First-principles data

We ran DFT (r2SCAN) on NbSbO4 (Pna21) and found that its density is 5.67 g/cm³, its energy above competing phases is -32 meV/atom and its cohesive energy is 5.69 eV/atom. Experimentally, NbSbO4 (Pna21) has a density of 5.68 g/cm³ (stibiocolumbite).
When Bi₂YNa₃ (P-3m1) is calculated with r2SCAN+rVV10, the energy of formation is -0.63 eV/atom.
When Ba₃N₄ (Immm) is calculated with a learned potential, which relaxed it where DFT didn't, the volume, as a learned potential alone relaxes it is 23.24 Å³ per atom, the formation energy, as a learned potential alone relaxes it is -0.467 eV per atom and the energy above rivals, as a learned potential alone relaxes it is 38 meV per atom.
We ran DFT (PBEsol) on TaZrLaO₆ (P321) and found that its largest longitudinal piezoelectric stress coefficient is 0.32 C/m², its hydrostatic piezoelectric coefficient is 0.0 pC/N, its largest coupling of a longitudinal thickness vibration is 0.2 %, its largest coupling of a shear thickness vibration is 1.2 %, its largest transverse coefficient e31,f of a clamped film is 0.79 C/m² and its largest harvesting figure e31,f²/ε is 2.5 GPa.
We ran r2SCAN+rVV10 on AuCsS (Cmcm) and found that its net moment is 0.00 μB/atom.
When vacancy-ordered double perovskite caesium zirconium chloride is calculated with the Bethe-Salpeter equation (on r2SCAN's bands), the total oscillator strength of the first bright exciton is 1.18 per nm³, the height of the lowest singlet exciton above the lowest triplet is 216.1 meV, the binding energy of the lowest singlet exciton by the Bethe-Salpeter equation is 1.913 eV and the height of the first bright exciton above the lowest singlet is 356 meV.
When Sr₁₄C₃₈P₇ (P-3) (wavelength: 633, thickness: 10) is calculated with r2SCAN, for the best-conducting or the mean polarisation, the energy of the lowest plasmon for the best-conducting or the mean polarisation is 1.86 eV.
We ran DFT (r2SCAN) on NbInTe₂ (P6₃/mmc) and found that its energy of formation is -0.40 eV/atom.
When PbHfLu (P4/nmm) is calculated with DFT (r2SCAN), the volume is 25.4 Å³/atom.
When divanadium pentoxide (V₂O₅) (C2/m) is calculated with r2SCAN+rVV10, the energy above competing phases is 49 meV/atom.
When Th2PPo (R-3m) is calculated with DFT (PBEsol), the phonon-limited resistivity at 300 K is 26.6 μΩ cm.
When CuLiCN₂ (Cmme) is calculated with TASK, the theoretical excess of the least direct gap over the band gap in TASK is 0.32 eV.
We ran hybrid DFT (HSE06) on Rb2TaNbO6 (R3m) and found that its theoretical band gap is 3.91 eV.
We ran r2SCAN+rVV10 on α-antimony sesquioxide and found that its lowest optical vibration at Γ is 64 cm⁻¹ and its highest vibration at Γ, with the longitudinal shift is 789 cm⁻¹.
We ran r2SCAN+rVV10 on dipotassium tetrabromozincate (K₂ZnBr₄) (P2₁) and found that its energy of formation is -1.60 eV/atom.
We ran DFT (r2SCAN) on thortveitite-type dicalcium diarsenate and found that its net moment is 0.00 μB/atom.